Computed values

Calculations on gaseous GaO (name: gallium monoxide) with PBE0-D3(BJ)//ωB97X-D3(BJ) (remark: this method's mean absolute error is over its lab check's limit) yield an adiabatic electron affinity EA_ad of 2.39 eV. With ωB97M-V//ωB97X-D3(BJ), we obtain for gaseous CHFCFCF2 (remark: not checked against measurements) an adiabatic electron affinity EA_ad of 1.38 eV. With r2SCAN-D4//ωB97X-D3(BJ), we obtain for gaseous PGMEA (name: 1-methoxy-2-propyl acetate) (remark: not checked against measurements; the ion is at best metastable) an adiabatic electron affinity (AEA) with the anion as a loose complex of fragments of 0.05 eV. With B2GP-PLYP-D3(BJ)//ωB97X-D3(BJ), we obtain for gaseous SiH3(CF3) (name: (trifluoromethyl)silane) (remark: the ion is at best metastable) an adiabatic electron affinity EA_ad of -0.55 eV. With CCSD(T)//ωB97X-D3(BJ), we obtain for gaseous SiMeEt (name: ethyl(methyl)silicon) an adiabatic electron affinity EA_ad of 0.50 eV. With B2GP-PLYP-D3(BJ)//ωB97X-D3(BJ), we obtain for gaseous nBu (name: butyl radical) (remark: the ion is at best metastable) an adiabatic electron affinity EA_ad of -0.11 eV. With ωB97M-V//ωB97X-D3(BJ), we obtain for gaseous AlMe(hfac) (name: (hexafluoroacetylacetonato)(methyl)aluminium) (remark: not checked against measurements; a ground state's spin is unsure) an adiabatic electron affinity EA_ad of 1.43 eV and an anion VDE of 1.89 eV. With PBE0-D3(BJ)//ωB97X-D3(BJ), we obtain for gaseous N2O (name: nitrous oxide) (remark: this method's mean absolute error is over its lab check's limit; the ion is at best metastable) an adiabatic electron affinity EA_ad of -0.11 eV. Calculations on gaseous OsH (name: osmium monohydride) with r2SCAN-D4//ωB97X-D3(BJ) (remark: not checked against measurements; a ground state's spin is unsure) yield an adiabatic electron affinity EA_ad of 1.02 eV and an anion VDE of 1.00 eV. With PBE0-D3(BJ)//ωB97X-D3(BJ), we obtain for gaseous GeH3(SMe) (name: (methanethiolato)germane) (remark: not checked against measurements; the ion is at best metastable) an adiabatic electron affinity EA_ad of -0.20 eV and an anion VDE of 1.31 eV. Calculations on gaseous MoF2(OH) (name: difluoro(hydroxo)molybdenum) with r2SCAN-D4//ωB97X-D3(BJ) (remark: not checked against measurements; a ground state's spin is unsure) yield an adiabatic electron affinity EA_ad of 0.87 eV and an anion VDE of 0.95 eV. Calculations on gaseous Mo(Me-amd)2 (name: bis(N,N'-dimethylacetamidinato)molybdenum) with r2SCAN-D4//ωB97X-D3(BJ) (remark: not checked against measurements; the ion is at best metastable) yield an adiabatic EA with rearrangement of the anion of -0.41 eV and a vertical detachment energy of the rearranged anion of 1.17 eV. With ωB97M-V//ωB97X-D3(BJ), we obtain for gaseous (CH3)2CHNNNC(CH3)2 (remark: not checked against measurements) an adiabatic electron affinity EA_ad of 0.10 eV. Calculations on gaseous Si(tBu)Cl2 (name: (tert-butyl)dichlorosilicon) with B2GP-PLYP-D3(BJ)//ωB97X-D3(BJ) yield an adiabatic electron affinity EA_ad of 2.18 eV. Calculations on gaseous Ni(MeCp)2 (name: bis(methylcyclopentadienyl)nickel) with r2SCAN-D4//ωB97X-D3(BJ) (remark: not checked against measurements) yield an adiabatic electron affinity EA_ad of 0.43 eV. With ωB97M-V//ωB97X-D3(BJ), we obtain for gaseous HfCl(OtBu) (name: (tert-butoxo)chlorohafnium) (remark: not checked against measurements; the spin-orbit correction may lower a closed shell slightly too much) an adiabatic electron affinity EA_ad of 0.67 eV. Calculations on gaseous Ga(GeH3)Cl (name: chloro(germyl)gallium) with ωB97M-V//ωB97X-D3(BJ) (remark: not checked against measurements) yield an adiabatic electron affinity EA_ad of 2.34 eV. With ωB97M-V//ωB97X-D3(BJ), we obtain for gaseous Hf(OMe)3(NHMe2) (name: (dimethylamine)trimethoxohafnium) (remark: not checked against measurements; the ion is at best metastable) an adiabatic electron affinity EA_ad of -0.06 eV. Calculations on gaseous ScCl(OiPr) (name: chloro(isopropoxo)scandium) with ωB97M-V//ωB97X-D3(BJ) (remark: not checked against measurements) yield an adiabatic electron affinity EA_ad of 1.02 eV. With CCSD(T)//ωB97X-D3(BJ), we obtain for gaseous MoCl4I (name: tetrachloroiodomolybdenum) (remark: not checked against measurements) an adiabatic electron affinity EA_ad of 4.16 eV. With PBE0-D3(BJ)//ωB97X-D3(BJ), we obtain for gaseous triaz (name: the neutral radical of the 1,3-diisopropyltriazenido ligand) (remark: this method's mean absolute error is over its lab check's limit) an adiabatic electron affinity EA_ad of 1.69 eV. With B2GP-PLYP-D3(BJ)//ωB97X-D3(BJ), we obtain for gaseous Ni(C2Me2)(CO)3 (name: (2-butyne)tricarbonylnickel) (remark: not checked against measurements; spin-contaminated) an adiabatic electron affinity (AEA) with the anion as a loose complex of fragments of -0.02 eV and a vertical detachment energy (VDE) of the anion as a loosely bound fragment complex of 0.99 eV. Calculations on gaseous Ti(MeCp)Cl2 (name: dichloro(methylcyclopentadienyl)titanium) with ωB97M-V//ωB97X-D3(BJ) (remark: not checked against measurements) yield an adiabatic electron affinity EA_ad of 1.51 eV. Calculations on gaseous InMe3(NHMe2) (name: (dimethylamine)trimethylindium) with ωB97M-V//ωB97X-D3(BJ) (remark: not checked against measurements; the ion is at best metastable; a dipole-bound anion wouldn't show in this basis) yield an adiabatic electron affinity (AEA) with the anion as a loose complex of fragments of -0.34 eV.